Calculated properties

- In2 Sc1 Ti1 [#123]: DFT-r2SCAN rigidity modulus 56.3 GPa, E-modulus 138 GPa, transverse contraction ratio 0.22, density ρ 6.43 g/cc, incompressibility K 82.1 GPa, A^U 0.33
- Ba1 Mn2 O14 P4 [#2]: r²SCAN+U average spin moment per Mn atom including induced moments 4 Bohr magnetons
- Na4LiBr5 [C2/m]: DFT-HSE06 computed energy gap 5.58 eV
- Ti13Rh8Al9 [R3m]: DFT-r2SCAN shortest Rh–Al distance 2.49 Å, shortest Ti–Rh distance 2.53 Å